With rev-vdW-DF2, we obtain for adsorbed Al(C2H5)3 on Al-terminated Al3Ti(110) carrying 10.0 pre-adsorbed Cl per nm² (surface cell area 1.4 nm²) (remark: the surface itself rearranges; the layer has a lower arrangement that the search missed; may include a further rebuilding of the surface) a r_max(Al–C), adsorbate-internal bonds of 1.99 Å and a longest C-C bond length in the adsorbate of 1.54 Å.